ZrO₂, tetragonal, S.G. P42/nmc, 6.25% of cation sites occupied by Ce, epitaxially strained to the (001) plane of the polar phase at +2% biaxial strain, in its own lowest-energy orientation, single Zr₃₀Ce₂O₆₄ SQS / r2SCAN+rVV10 (remark: the tetragonal cell is distorted, and is tetragonal only on average) / density: 5.876 g/cm³ / effective polar phonon frequency: 340 cm-1
monoclinic (P21/c) Hf0.5Zr0.5O2 with Ba on 3.12% of the cation sites and compensating vacancies on 1.56% of the O sites, clamped to the polar phase's (111) plane at +3% biaxial strain, in its own lowest orientation, one quasi-random Zr16Hf15BaO63 cell / r2SCAN+rVV10 / density: 7.989 g/cm³ / effective polar phonon frequency: 329 cm-1
Gd-doped tetragonal (P42/nmc) Hf₀.₅Zr₀.₅O₂ with Gd on 6.25% of cation sites and compensating vacancies on 1.56% of O sites, epitaxially strained to the (001) plane of the polar phase at -1% biaxial strain, in its own lowest-energy orientation, single Hf₁₅Zr₁₅Gd₂O₆₃ SQS / r2SCAN+rVV10 (remark: the tetragonal cell is distorted, and is tetragonal only on average) / density: 8.227 g/cm³ / effective polar phonon frequency: 231 cm-1
Al₃Hf in I4/mmm, randomly distributed Hf vacancies, 6.2 point defects per 100 sites of the D0₂₂ lattice, corresponding to 25% of the hafnium sites / GGA-PBEsol / density: 5.39 g/cm³ / volume change from the perfect crystal with as many sites (uncertain by 0.5 points or more): -2.4 %
polar orthorhombic (Pca21) HfO₂ with Sc on 12.5% of the cation sites and compensating vacancies on 3.12% of the O sites, (111) film, +2% epitaxial strain, one Hf₂₈Sc₄O₆₂ SQS supercell / r2SCAN+rVV10 / density: 9.480 g/cm³ / effective polar phonon frequency: 284 cm-1
Gd-doped tetragonal (P42/nmc) ZrO₂ with Gd on 12.5% of cation sites and compensating vacancies on 3.12% of O sites, epitaxially strained to the (111) plane of the polar phase at +2% biaxial strain, in its own lowest-energy orientation, single Zr₂₈Gd₄O₆₂ SQS / r2SCAN+rVV10 (remark: the tetragonal cell is distorted, and is tetragonal only on average) / density: 6.186 g/cm³ / effective polar phonon frequency: 233 cm-1
polar orthorhombic (Pca21) HfO₂ with Ca on 3.12% of the cation sites and compensating vacancies on 1.56% of the O sites, (001) film, -2% epitaxial strain, one Hf₃₁CaO₆₃ SQS supercell / r2SCAN+rVV10 / density: 10.545 g/cm³ / effective polar phonon frequency: 326 cm-1
TaN in P-6m2, randomly placed Ta vacancies, 5.9 per 100 lattice sites, or 12% of the Ta sites / GGA-PBEsol / density: 13.8 g/cm³ / volume change from the perfect crystal with as many sites (uncertain by 0.5 points or more): -1.9 %
wurtzite AlN with O on 6.25% of the anion sites and compensating vacancies on 2.08% of the cation sites, (0001) film at +1% biaxial strain, Al47N45O3 cell / r2SCAN+rVV10 / density: 3.208 g/cm³ / effective polar phonon frequency (perpendicular to c): 663 cm-1 / effective polar phonon frequency (along c): 586 cm-1
solid Ta(tBu-amd)2(NtBu)Br, molecular crystal, space group P21/c, 4 formula units per primitive cell, an ordered model of a disordered crystal / rev-vdW-DF2 / density: 1.542 g/cm³ / lattice constant along the unique axis: 16.305 Å
Al2Y in Fd-3m, antisite disorder, long-range order parameter 0.76, where 1 is ordered and 0 random / GGA-PBEsol / density: 3.86 g/cm³ / volume change from the perfect crystal with as many sites (uncertain by 0.5 points or more): 3.1 %
solid Pb(C6H12NS2)2 (C6H12NS2 has SMILES CCN(C(=S)[S-])C(C)C), molecular crystal, sp. gr. C2/c, Z(primitive) = 2 / rev-vdW-DF2 / density: 1.966 g/cm³ / lattice constant along the unique axis: 9.496 Å
solid Al2(C7H10F6NO2)2(Me)4 (C7H10F6NO2 has SMILES COCCNCC([O-])(C(F)(F)F)C(F)(F)F), molecular crystal, space group P21/c, 2 formula units per primitive cell, hypothetical packing copied from the In analogue / rev-vdW-DF2 / density: 1.584 g/cm³ / lattice constant along the unique axis: 11.420 Å / lowest optical phonon wavenumber at Γ: 8 cm-1
wurtzite-type AlN containing 2.08 at.% substitutional phosphorus on an anion basis, no external stress, supercell composition Al₄₈PN₄₇ / r2SCAN+rVV10 / density: 3.259 g/cm³ / effective polar phonon frequency (perpendicular to c): 670 cm-1 / effective polar phonon frequency (along c): 612 cm-1
Sc-doped wurtzite GaN (25% of cations replaced), dopants in full columns along [0001], no external stress, supercell composition Ga₃₆Sc₁₂N₄₈ / r2SCAN+rVV10 / density: 5.366 g/cm³ / effective polar phonon frequency (perpendicular to c): 544 cm-1 / effective polar phonon frequency (along c): 490 cm-1
TaSi₂ (tantalum disilicide) in P6₂22, randomly distributed Ta vacancies, concentration 10% on the tantalum sublattice, 3.2 per 100 sites overall / GGA-PBEsol / density: 8.59 g/cm³ / volume change from the perfect crystal with as many sites (uncertain by 0.5 points or more): -1.1 %